Formula & Symmetry & Functional & Average Bader charge of Na [e] & Average Bader charge of Ga [e] & Average Bader charge of Cr [e] & Average Bader charge of F [e] \\
\hline
Na2GaCrF8 & Cmmm, orthorhombic & r2SCAN+U & 0.91 & 2.19 & 2.07 & -0.76 \\